PBE predicts that the palladium diarsenide(001) surface (space group Pa-3) (thickness t = 6.1 Å) has a specific surface energy of 0.66 J m⁻².
PBEsol gives the L1₀-ordered AuAg(101) surface (thickness t = 9.6 Å) (remark: doubtful: it includes the strain energy of another functional's geometry) a specific surface energy of 1.06 J m⁻².
r2SCAN predicts that the TiHfCN(11-20) surface (space group R3m) (thickness t = 7.8 Å) has a specific surface energy of 3.29 J m⁻².
SevenNet-0 (machine-learned potential) predicts that the Ag2CuSn(100) surface (space group Pmn21) (thickness t = 9.2 Å) has a specific surface energy of 0.61 J m⁻².
MACE-MPA-0 (machine-learned potential) gives the (11-20) surface of Ag3Ge (space group P-6m2) (7.2 Å film) a specific surface energy of 0.68 J m⁻².
WC gives the Y2AlSnSi2(010) surface (space group C2/m) (thickness t = 8.3 Å) (remark: doubtful: it includes the strain energy of another functional's geometry) a specific surface energy of 1.03 J m⁻².
r2SCAN gives the MgPb(100) surface (space group Pmma) (thickness t = 8.0 Å) (remark: doubtful: it includes the strain energy of another functional's geometry) a specific surface energy of 0.40 J m⁻².
PBE gives the B1 lanthanum antimonide(001) surface (thickness t = 16.1 Å) a specific surface energy of 0.49 J m⁻².
MACE-MPA-0 (machine-learned potential) predicts that the KNi2Se2(100) surface (space group I4/mmm) (thickness t = 3.9 Å) has a specific surface energy of 0.20 J m⁻².
PBEsol gives the Co2NiSi6(100) surface (space group I4/mmm) (thickness t = 3.8 Å) a specific surface energy of 1.79 J m⁻².
PET-OMat-S (machine-learned potential) predicts that the orthorhombic calcium hydride(010) surface (thickness t = 3.6 Å) has a specific surface energy of 0.55 J m⁻².
revPBE gives the WGeSi(100) surface (space group C2/m) (thickness t = 8.3 Å) (remark: doubtful: it includes the strain energy of another functional's geometry) a specific surface energy of 1.74 J m⁻².
WC gives the (111) surface of Ru (space group Fm-3m) (13.0 Å film) (remark: doubtful: it includes the strain energy of another functional's geometry) a specific surface energy of 2.70 J m⁻².
PBEsol gives the CoRu(001) surface (space group Cmcm) (thickness t = 7.8 Å) a specific surface energy of 3.11 J m⁻².
PW91 predicts that the ReCoP(010) surface (space group Pnma) (thickness t = 5.6 Å) (remark: doubtful: it includes the strain energy of another functional's geometry) has a specific surface energy of 2.36 J m⁻².
WC predicts that the FeCo2Si6(10-10) surface (space group P-3m1) (thickness t = 9.8 Å) (remark: doubtful: it includes the strain energy of another functional's geometry) has a specific surface energy of 2.17 J m⁻².